Computed values

Task: estimate the r2SCAN + T-matrix and Boltzmann transport result for a cobalt atom occupying a boron lattice site in c-boron nitride (charge -1, 3 unpaired electrons, no free-carrier scattering, 1e20 defects/cm³) (remark: this method missed its lab check on dopants that give free carriers; the defect's scattering is probably a little low; leaves out scattering by the defect's spin or reorientation).
Answer: phonon thermal conductivity at 200 K 538 W/(m K), phonon thermal conductivity at 400 K 302 W/(m K) and phonon thermal conductivity at 600 K 254 W/(m K)

Task: estimate the r2SCAN+rVV10 result for the reaction C4H10O3P* → C4H10O2P* + O* at a full inhibitor layer of butylphosphonic acid (bound by BuPO3H2 → PC4H10O3* + ½ H2; 5.9 per nm²) on clean Mo(110) (1.54 nm² cell) (remark: this method missed its lab check on layers' densities and losses; other bonds change too; the products may lie far above their lowest places).
Answer: reaction energy to the adsorbed products 0.15 eV

Task: estimate the ωB97M-V//r2SCAN+rVV10 result for the etch step *Ga + *OH + HF(g) + H2O(g) → *Ga-F + H2O(g) + H2O(g) (HF turning OH into H2O, with H2O as the proton's relay) on GaAs(110), with one OH on each top Ga and one H on each top As (1.35 nm² cell) (remark: not checked against measurements; a better way to the gas may need less; the surface is metastable, as it has a lower form).
Answer: E_a,overall (largest rise from any state to a later one, incl. desorption) 1.41 eV

Q: What does RPBE//rev-vdW-DF2 give for Al(C2H5)Cl(a) → AlCl(a) + C2H5(a) at the Al-terminated Al3Ta(110) surface (remark: this method puts whole depositions too far uphill)?
A: The reaction energy at infinite separation of the adsorbed species is 0.56 eV.

Q: What does optB88-vdW//rev-vdW-DF2 give for the reaction chain-C6* → CCCCC* + C* on Si-terminated MnP-type RhSi(011) (axes b < a < c) (chain-C6: a chain of bare carbon atoms) (remark: not checked against measurements)?
A: The reaction energy at infinite separation of the adsorbed species is 1.06 eV.

Q: What does r2SCAN give for a fluorine–boron defect pair (F(i)–B(Ge)) in germanium-I (at the measured lattice, charge 0) (remark: such values missed their lab check; one k-point can split like atoms by about 0.3 eV)?
A: The average change in germanium 2p binding energy from its perfect-crystal value for 3 atoms 2.4 Å from the defect center (initial-state approximation) is -0.24 eV, the initial-state Ge 2p BE shift vs. pristine bulk (one atom, 2.7 Å from defect center) is 0.88 eV, the initial-state Ge 2p BE shift vs. pristine bulk (one atom, 3.8 Å from defect center) is 0.04 eV, the average change in germanium 2p binding energy from its perfect-crystal value for 6 atoms 3.9 Å from the defect center (initial-state approximation) is 0.03 eV, the average change in germanium 2p binding energy from its perfect-crystal value for 3 atoms 4.3 Å from the defect center (initial-state approximation) is -0.13 eV and the initial-state Ge 2p BE shift vs. pristine bulk (one atom, 5.0 Å from defect center) is -0.08 eV.

Q: What does r2SCAN+rVV10 give for zinc-blende Al0.67Sc0.33N co-doped with 4.17% Ti on the cation sublattice and 4.17% C on the anion sublattice (stress-free, one quasi-random Al30Sc16Ti2C2N46 cell)?
A: The effective coordination number of Al is 4.0, the average bond distance of Al to its bonded neighbors is 1.917 angstrom, the effective coordination number of Sc is 4.0, the average bond distance of Sc to its bonded neighbors is 2.076 angstrom, the effective coordination number of Ti is 4.0 and the average bond distance of Ti to its bonded neighbors is 1.951 angstrom.

Q: What does r2SCAN+rVV10 give for Yb-doped wurtzite AlN with Yb on 16.7% of cation sites (stress-free, one quasi-random Al40Yb8N48 cell, uniform polarization reversal through the layered hexagonal structure) (remark: not checked against measurements)?
A: The ferroelectric switching barrier is 213.4 meV per formula unit, the energy of the polarization-reversed state with respect to the starting state, for a fixed dopant arrangement is 3.5 meV per formula unit and the P_s = ΔP/2 along the c axis is 121.1 μC/cm2.

Task: estimate the PBE0-D3(BJ)//ωB97X-D3(BJ) result for the gas-phase dissociative ionization e⁻ + SiF3(NMe2) → SiF2(NMe2)⁺ + F + 2 e⁻ (remark: not checked against measurements).
Answer: thermochemical onset at 0 K 13.90 eV

Task: estimate the r2SCAN+SOC result for orthorhombic Mg2Hg (Pnma, orthorhombic) (r2SCAN structure, axes b < a < c).
Answer: mean Fermi velocity v_F 9.58 ×10⁵ m/s

Task: estimate the ωB97M-V/SMD//B3LYP-D4 with 12 explicit outer waters result for the acid dissociation [WO2(H2PO4)(OH)(H2O)2] ⇌ [WO2(HPO4)(OH)(H2O)2]⁻ + H⁺ in water (ligand, in any protonation state: phosphate) (remark: this method missed its lab check; the method's mean absolute error on like measurements is 1.6 log units).
Answer: −log K_a at 25 °C -0.7 and standard Gibbs free energy change for the reaction at 25 °C -4.1 kJ mol⁻¹

Q: What does optB88-vdW//rev-vdW-DF2 give for the reaction CH3CH2CH2CH3* → CH3CH2CH2CH2* + H* on Rh(111) (remark: the same calculation in rev-vdW-DF2 missed its lab check)?
A: The transition-state energy relative to the adsorbed reactant is 0.74 eV and the transition-state energy relative to the gas-phase reactant is 0.08 eV.

Q: What does LDA give for a parallel bilayer of H-MoTe2 sliding from AbA BcB to AbA CaC stacking (at +4% biaxial strain, sites lettered from the bottom, anions in capitals) (remark: not checked against measurements; the LDA lacks long-range dispersion)?
A: The energy per unit area required to separate the layers is 15.00 meV Å⁻².

Task: estimate the scalar-relativistic r2SCAN result for an isolated Ti⁰–Ge⁰ atom pair (lowest electronic state found, positive if the Ge end is positive).
Answer: electric dipole moment μ(r = 1.2 Å) -1.90 D, electric dipole moment μ(r = 1.3 Å) -2.17 D, electric dipole moment μ(r = 1.4 Å) -2.49 D, electric dipole moment μ(r = 1.5 Å) -2.71 D, electric dipole moment μ(r = 1.6 Å) -2.01 D and electric dipole moment μ(r = 1.8 Å) -2.90 D

Task: estimate the r2SCAN result for solute Ti atoms in cubic nickel monoaluminide (NiAl) (Pm-3m, cubic) (rich limits set by the pure elements or spontaneous vacancies, ignoring other compounds) (remark: this method missed its lab check; this route is in doubt).
Answer: Q (V_Ni mechanism, equilibrium, Ni-rich, from the most stable site) 6.58 eV, Q (V_Al mechanism, equilibrium, Ni-rich, from the most stable site) 2.90 eV, Q (V_Ni mechanism, equilibrium, Al-rich, from the most stable site) 3.41 eV and Q (V_Al mechanism, equilibrium, Al-rich, from the most stable site) 3.96 eV

Q: What does scalar-relativistic LDA give for an isolated Co⁰–Lu⁰ atom pair (lowest electronic state found, head-on collision, by centre-of-mass energy) (remark: not checked against measurements)?
A: The distance of closest approach at 1 eV is 1.524 angstrom, the distance of closest approach at 3 eV is 1.480 angstrom, the distance of closest approach at 10 eV is 1.379 angstrom, the distance of closest approach at 30 eV is 1.232 angstrom, the distance of closest approach at 100 eV is 1.028 angstrom and the distance of closest approach at 300 eV is 0.832 angstrom.

Q: What does r2SCAN+rVV10 give for Lu-doped wurtzite GaN with Lu on 16.7% of cation sites ((0001) film at +1% biaxial strain, one quasi-random Ga40Lu8N48 cell, lowest unconstrained path found for polarization reversal in 48 formula units)?
A: The cell volume per cation at the saddle point is 24.72 Å3, the axial ratio c/a at the transition state is 1.592 and the theoretical band-gap energy (at the transition state) is 2.08 eV.

Q: What does PBE0-D4//rev-vdW-DF2 give for solid WF6 (molecular crystal, space group Pnma, 4 formula units per primitive cell) (remark: the same calculation in rev-vdW-DF2 missed its lab check on differences between like compounds; the volume may be wrong, to judge by measurements)?
A: The static energy of sublimation ΔE_sub, phonons and molecular vibrations excluded is 41.6 kJ mol⁻¹, the molar enthalpy of sublimation at T = 298 K is 36.5 kJ mol⁻¹ and the D4 dispersion contribution to the static sublimation energy is 44.7 kJ mol⁻¹.

Q: What does r2SCAN give for a fluorine interstitial defect in β-gallium sesquioxide?
A: The Bader charge on F for defect charge state q = -1 is -0.82 e.

Q: What does r2SCAN+rVV10 give for an N atom (bonded to 3 C; one of 2 alike) of intact adsorbed 1,3-dimethylimidazol-2-ylidene on clean Cu(111) (coverage 1.14 per nm²)?
A: The d_min(N–C) is 1.37 angstrom, the longest N–C bond is 1.45 angstrom and the vertical distance above the highest heavy atom of the adsorbate-free surface is 3.2 angstrom.

Q: What does transition-state theory on CCSD(T)//PBE0-D3(BJ) with Lindemann falloff give for the gas-phase reaction AlH3 → AlH + H2 (remark: the same calculation in ωB97M-V missed its lab check on main-group rates)?
A: The log10(k/s⁻¹) at 300 °C and 100 Pa N2 is -13.3.

Q: What does r2SCAN + defect scattering theory give for a tungsten atom occupying a silicon lattice site in hexagonal niobium disilicide (NbSi2) (P6_222, hexagonal) (remark: not checked against measurements)?
A: The direction-averaged residual resistivity per atomic percent in the dilute limit is 67.7 μΩ cm per at.%, the a-axis residual resistivity per atomic percent in the dilute limit is 76.3 μΩ cm per at.% and the specific residual resistivity along the c axis (dilute limit) is 50.5 μΩ cm per at.%.

Q: What does optB88-vdW//r2SCAN+rVV10 give for the reaction O-H* + Ru(tmm)(CO)3 → O-Ru(CO)3(tmm·H)* (Ru(tmm)(CO)3 = tricarbonyl(trimethylenemethane)ruthenium) at a full inhibitor layer of acetylacetone (enol) (bound by Hacac + OH* → C5H7O2* + H2O; 3.6 per nm²), less one molecule per cell, on amorphous Al2O3 with 7.2 OH per nm² (1.11 nm² cell) (remark: not checked against measurements; an unconfirmed saddle; one patch of a glass that a learned potential made; the slab has a lower form)?
A: The ΔE_TS (vs. separated reactants) is 1.10 eV, the activation barrier from the adsorbed state is 1.71 eV and the ΔE‡ shift of the TS level by the inhibitor (inhibited − uninhibited, best site on each) is 0.71 eV.

Task: estimate the ωB97M-V//r2SCAN+rVV10 result for the reaction Zn* + 2 F* + N2H4(g) → Zn vacancy + ZnF2(N2H4)(g) at a top Zn atom (originally bonded to 4 F and 1 O) on fluorinated wurtzite ZnO(10-10) with 11.9 F/nm² (1.34 nm² cell) (remark: not checked against measurements; the surface is metastable, as it has a lower form).
Answer: ΔE_overall per atom removed 1.64 eV

Task: estimate the B2GP-PLYP-D3(BJ)//ωB97X-D3(BJ) result for the gas-phase electron-impact dissociative ionization GeCl3(OCH2CF3) + e⁻ → GeCl2(OCH2CF3)⁺ (rearranged) + Cl + 2e⁻ (remark: not checked against measurements).
Answer: thermochemical onset at 0 K 11.75 eV

Task: estimate the PBEsol result for the polar o-phase of ZrO2 (Pca2₁) ((111) film at +2% biaxial strain, uniform polarization reversal with oxygen crossing the cation planes, through Pbcm) (remark: the same calculation in r2SCAN+rVV10 missed its lab check; real films switch at far lower fields).
Answer: E_c,int from the path's maximum slope, forward direction 15.0 MV/cm and homogeneous-switching coercive field from the path's steepest slope, backward 15.0 MV/cm

Q: What does CCSD(T)//ωB97X-D3(BJ) give for gaseous AlPhCl (name: chloro(phenyl)aluminium) (remark: not checked against measurements)?
A: The vertical ionization energy is 7.70 eV, the ionization energy (adiabatic) is 6.82 eV, the vertical EA is 1.39 eV, the EA_adiab is 1.85 eV and the anion VDE is 2.25 eV.

Q: What does r2SCAN give for an O vacancy near the interface of HfO2/SiO2 on the Si(001) substrate (1.6 Å into the amorphous HfO2 from interface 2, the first interface of SiO2 with HfO2, at a site bonded to 3 Hf) (remark: one site in one model; one charge is only metastable; the glass itself may hold the carrier; the defect moves or rebonds away from this site; a lower structure may be missing; the same calculation in HSE06 missed its lab check)?
A: The thermodynamic transition level ε(+2/+1) relative to the Si valence band maximum is 1.27 eV and the thermodynamic transition level ε(+2/0) relative to the Si valence band maximum is 1.17 eV.

Task: estimate the LAK result for MnP-type palladium monogermanide (r2SCAN structure, axes b < a < c).
Answer: mean Fermi velocity v_F 8.45 ×10⁵ m/s

Task: estimate the vdW-DF2 result for tricarbonyl(1,3-cyclohexadiene)ruthenium adsorbed on W(110), with half a layer of O in threefold hollows (2×1) (coverage 0.88 per nm², intact) (remark: a bond of the surface opens).
Answer: min. d(C–W), adsorbate C to surface W 2.15 angstrom

Q: What does DD-PBE0 on r2SCAN+rVV10 geometries give for Sr-site-substituted SrTiO3 in the perovskite structure (4 Ba per 8 f.u.) (one quasi-random cell, stress-free, space group Cc) (remark: not checked against measurements)?
A: The theoretical band-gap energy is 3.56 eV.

Task: estimate the scalar-relativistic r2SCAN result for an isolated Co⁰–La⁰ atom pair (lowest electronic state found, positive if the La end is positive).
Answer: electric dipole moment μ(r = 0.3 Å) -0.49 D, electric dipole moment μ(r = 0.35 Å) -0.06 D, electric dipole moment μ(r = 0.4 Å) -0.20 D, electric dipole moment μ(r = 0.45 Å) 0.02 D, electric dipole moment μ(r = 0.5 Å) 0.11 D and electric dipole moment μ(r = 0.6 Å) -0.61 D